DFT results

Crystal	Symmetry	System	Method	Remark	Formation energy from the elements [eV atom⁻¹]	lab value
NbWMoS6	Cm	-	PBE+D3(BJ)	-	-1.06	-
L10 NiPt	P4/mmm	-	PBE	-	-0.10	Pt0.5Ni0.5 (alloy, Fm-3m): formation enthalpy -9.264 kJ/mol (298 K, solid solution, from solid Pt and Ni)
ordered Hf0.4Zr0.2Ti0.4N	Imm2	-	SevenNet-l3i5 (machine-learned potential)	-	-1.74	-
ordered K2NaAlAs1.5P0.5	Cm	-	PBE	-	-0.58	-
In5GaTe4Se2	-	free-standing 2D crystal	AM05	-	-0.39	-
NiCu	C2/m	-	PBEsol	-	0.03	-
HfSnSi2O8	Imm2	-	PBE	doubtful: it includes the strain energy of another functional's geometry	-2.40	-
NaInSi2O6	C2/c	-	PBE	-	-2.39	-